Calculated properties

compound & symmetry & case & method & remark & result \\
\hline
rutile TiO2 & P42/mnm & Rh on Ti's site, net spin 2 μB at charge +1 and 1 μB at charge 0, in a metastable form at charge +1 and 0 & HSE06 + one-dimensional multiphonon theory & depends on the cell's size; the host also self-traps holes; other routes probably dominate; such values missed their lab check badly, and real capture can be far faster & direct multiphonon capture cross-section at 300 K (hole capture at charge 0) 6.3e-17 cm²; direct multiphonon capture cross-section at 150 K (hole capture at charge 0) 8.9e-17 cm²; direct multiphonon capture cross-section at 450 K (hole capture at charge 0) 5e-17 cm²; direct multiphonon capture coefficient at 300 K (hole capture at charge 0) 4.6e-10 cm³/s; activation energy of the capture cross-section near 300 K (hole capture at charge 0) -0.01 eV \\
subsurface O_i beneath Al/Ru-terminated RuAl(110) & - & least strongly bound atom of the O adlayer (10.5 nm⁻², 8 per cell), lowest-energy site at a depth of 2.15 to 4.3 Å, other adatoms remaining on the surface & r²SCAN+rVV10 on rescaled rev-vdW-DF2 geometries & the same calculation in rev-vdW-DF2 missed its lab check on pure metals; the slab may have a lower magnetic state & energy relative to O on the surface 1.76 eV \\
diffusion of the Ru vacancy along the coincidence interface of RuAl(110) with N-terminated TiN(111) & - & 13:21 coincidence cell, rotation angle 11.3°, TiN strained by 1.7% and -1.2% & GGA-PBEsol & the same calculation in r2SCAN missed its lab check; an idealized interface & migration barrier (along [001]) 2.82 eV; migration barrier (along [1-10]) 2.82 eV; migration barrier in the easiest direction minus the bulk's 0.63 eV; migration barrier in the easiest direction minus the bulk's, plus the segregation energy -1.29 eV \\
gaseous SbH2(OSiMe3) & - & name: dihydrido(trimethylsiloxo)antimony & binary-encounter-Bethe (BEB) theory on G0W0 levels//ωB97X-D3(BJ) & not checked against measurements & total electron-impact ionization cross section at 10 eV 0.0517 Å²; total electron-impact ionization cross section at 12 eV 0.818 Å²; total electron-impact ionization cross section at 15 eV 3.08 Å²; total electron-impact ionization cross section at 20 eV 7.93 Å²; total electron-impact ionization cross section at 30 eV 14.5 Å²; total electron-impact ionization cross section at 50 eV 19.3 Å² \\
amorphous Ga-Zn oxide (Ga:Zn = 1:2) & - & Ga atom (bonded to 4 O; 3.58 Å from the defect) at interstitial H (charge -1; as H on metal; nearest metals Zn at 1.6 Å, Zn at 1.7 Å, Ga at 2.7 Å, Zn at 3.0 Å and Ga at 3.5 Å) & r²SCAN & not checked against measurements; a learned potential made the glass; usually not the lowest form at this charge; includes a lasting rearrangement of the glass; without the cell's charged background, about 0.2 eV higher per unit of positive charge; with the core hole its sign may differ & initial-state Ga 1s binding-energy shift (relative to its element's mean in the defect-free film) 0.28 eV; initial-state Ga 1s binding-energy shift (relative to the same atom without the defect) 0.04 eV \\
OH-terminated amorphous InGaZnO$_4$ (6.9 OH nm⁻²) & - & band of the Ga-O stretch of O bonded to Ga and Si (mixed with the Si-O stretch of O bonded to Ga and Si; one mode per cell) at the reacting site after the step O-H* + SiH3(NiPr2) → O-SiH3* + HNiPr2, 1.2 nm² surface cell & r²SCAN+rVV10 & such values missed their lab check in r2SCAN+rVV10; one small patch, and a learned potential made the glass; the product may have lower forms & harmonic wavenumber 518 cm-1; harmonic wavenumber with D in place of H 477 cm-1 \\
platinum & Fm$\bar{3}$m & vacancy-trapped phosphorus, exposed to PH$_3$ and H$_2$ at 1 bar each, equilibrium vacancy population, compound formation suppressed & RPBE on rescaled r²SCAN geometries & not checked against measurements; run without spin, though r2SCAN would give the crystal moments; beyond the dilute limit, so only a formal value & log10 of the solubility in P atoms per host atom (100 °C) 1.6; log10 of the solubility in P atoms per host atom (400 °C) 1.8; log10 of the solubility in P atoms per host atom (800 °C) 2.1 \\
SiHI2 adsorbed on Si-terminated CoSi2(111) precovered with 0.7 iPr-dad per nm² & - & 1.49 nm² cell, iPr-dad: 1,4-diisopropyl-1,4-diazabutadiene & rev-vdW-DF2 & - & net Bader charge on the adsorbate -0.20 e; work function change on adsorption 0.48 eV; highest harmonic wavenumber of the adsorbate 2082 cm-1 \\
near-interface N_O plus H in an a-Al$_2$O$_3$/a-InGaZn$_4$O$_7$ stack & - & 0.3 Å deep in a-Al$_2$O$_3$, measured from interface 1 & HSE & one site in one model; the glass itself may hold the carrier; includes a wider rearrangement of the stack; an unsure charge correction; this method missed its lab check & transition level above valence band of amorphous InGaZn4O7 (+6/+3) 0.79 eV \\
CH$_3$O(ads) on Ru(10$\bar{1}$5) at a preadsorbed dmpd coverage of 1.2 nm⁻² & - & 1.69 nm² cell, dmpd: 2,4-dimethylpentadienyl & rev-vdW-DF2 & - & net Bader charge on the adsorbate -0.51 e; work function change on adsorption -0.07 eV; highest harmonic wavenumber of the adsorbate 2973 cm-1 \\
acid hydrolysis of the Si–O bond in the SiO$_2$ cluster model Si(OH)F$_2$-OSiH$_3$ by aqueous H$_3$O⁺ & - & no extra explicit H2O, [etchant] = 1 M, associative mechanism & ωB97M-V/C-PCM//B3LYP-D4 & this method missed its lab check; with so few waters the barrier may be far off & Gibbs energy barrier at 25 °C (largest rise from the reactants or any minimum reached first) 81.3 kJ/mol; log10 of the Eyring rate per bond in s⁻¹ (25 °C, 1 mol/L of etchant) -1.4 \\
reaction Ir(EtCp)(chd)* + O* → Ir(cyclo[C(CHCH3)CHCHCHCH])(chd)* + OH* on Ir(111) precovered with 7.4 O per nm² & - & 1.61 nm² cell, chd: 1,3-cyclohexadiene & rev-vdW-DF2 & this method missed its lab check on clean surfaces' barriers; it binds differently on the clean surface; the clean surface's cell may differ in width & energy of the transition state less that on the clean surface, both relative to the gas 0.43 eV \\
interstitial H defect near the a-SiO$_2$/β-Ga$_2$O$_3$ interface with ($\bar{2}$01) orientation & - & 5.2 Å into the β-Ga2O3 from interface 2, bonded to 1 O at charge +1, bonded to 2 Ga at charge -1, Fermi level at the VBM of β-Ga2O3, against H2 molecules & r²SCAN & one site in one model; not checked against measurements & formation energy (charge +1) -1.81 eV; formation energy (charge -1) 4.14 eV \\
N at the coincidence interface of Cu(111) with N-terminated wurtzite AlN(000-1) & - & A = 0.72 nm² per solute, coincidence lattice of 13:9 surface meshes, azimuthal rotation 13.9°, AlN strained by -2.2% and -2.2% & GGA-PBEsol & the same calculation in r2SCAN missed its lab check; an idealized interface, with no sites tried inside the AlN; the cell's two interfaces act on each other across the thin layer; the fracture surfaces are metastable; the conductor would break within itself first & Rice-Wang change in the work of separation per solute atom (negative if embrittling) (solute on the Cu fracture surface) -0.42 eV \\
gaseous SbH(tBu)2 & - & name: bis(tert-butyl)hydridoantimony & ωB97M-V//ωB97X-D3(BJ) & not checked against measurements; the ion is at best metastable & adiabatic electron affinity -0.42 eV; anion vertical detachment energy 0.58 eV \\
monoclinic hafnium oxide & P2$_1$/c & In$_{Hf}$-Cu$_{i}$ associate, charge +2, atom: O with 1 Cu at 1.82 Å, 2 Hf at 2.15 to 2.22 Å and 1 In at 2.27 Å, 1.8 Å from the defect & PBEsol ΔSCF on r²SCAN geometries & such values missed their lab check; less sure, as charge may have moved towards the hole & core-level O 1s binding-energy shift (relative to the same site in the perfect crystal) 0.98 eV; core-level O 1s binding-energy shift (relative to the mean over O's sites in the perfect crystal) 0.74 eV \\